SevenNet-l3i5 (machine-learned potential) predicts that In6AlGa3P10 [Pm] has an E_mix (ref. In3Al2P5 and In3Ga2P5, both R3m) of -0.716 meV atom⁻¹.